Calculated properties

With HSE06-D3(BJ)//r2SCAN+rVV10 with a CCSD(T) cluster correction, we obtain for the reaction SiH2Br2(g) → SiH2Br* + Br* (dissociative adsorption) at two bonded surface atoms (bare Si and bare Si) on Si(110) slab with the remaining surface sites capped by H atoms (computational cell spanning 1.25 nm^2) (remark: not checked against measurements) an initial-state adsorption energy ΔE_ads (negative if energetically favourable) of -0.52 eV and an E_rxn of the product vs. separated reactants of -2.69 eV.
With HSE06-D3(BJ)//r2SCAN+rVV10 with a ωB97M-V cluster correction, we obtain for the reaction O-H* + AlHMe2 → O-AlMe2* + H2 (first ligand exchange) on α-cristobalite SiO2(101) with 4.9 single silanols per nm² (1.63 nm² cell) (remark: not checked against measurements) an initial-state adsorption energy ΔE_ads (negative if energetically favourable) of -1.34 eV, a reaction energy with reactants and products at infinite separation of -2.15 eV, a net energy change for adsorption plus surface reaction, starting from separated reactants and excluding product desorption of -2.20 eV and a gaseous product desorption energy of 0.05 eV.